Calculated properties

At the PBEsol level, layered hexagonal Al0.75Sc0.25N doped with 16.7 cat% Ga, held flat (Al28Sc12Ga8N48 SQS supercell, one configuration, coherent with wurtzite (0001) at +1% biaxial strain) (remark: not checked against measurements) shows an energy relative to the wurtzite film of 229.4 meV per formula unit.
According to r2SCAN+rVV10, layered hexagonal (held flat) AlN with La on 16.7% of the cation sites (clamped to the wurtzite phase's (0001) plane at -2% biaxial strain, one quasi-random Al40La8N48 cell) (remark: not checked against measurements) has an energy relative to the wurtzite film of 481.0 meV per formula unit.
At the r²SCAN level, layered hexagonal Al0.67Sc0.33N doped with 8.33 cat% La, held flat (Al28Sc16La4N48 SQS supercell, one configuration, coherent with wurtzite (0001) at +1% biaxial strain) (remark: not checked against measurements) shows an energy relative to the wurtzite film of 252.7 meV per formula unit.
According to r²SCAN, layered hexagonal (held flat) AlN with B on 4.17% of the cation sites (clamped to the wurtzite phase's (0001) plane at -1% biaxial strain, one quasi-random Al46B2N48 cell) (remark: not checked against measurements) has an energy relative to the wurtzite film of 499.2 meV per formula unit.
At the HSE06 on r2SCAN+rVV10 geometries level, layered hexagonal AlN doped with 16.7 cat% In, held flat (Al40In8N48 SQS supercell, one configuration, coherent with wurtzite (0001) at -3% biaxial strain) (remark: not checked against measurements) shows an energy relative to the wurtzite film of 710.5 meV per formula unit.
According to LDA, layered hexagonal (held flat) Al0.75Sc0.25N with La on 8.33% of the cation sites (clamped to the wurtzite phase's (0001) plane at +2% biaxial strain, one quasi-random Al32Sc12La4N48 cell) (remark: not checked against measurements) has an energy relative to the wurtzite film of 184.2 meV per formula unit.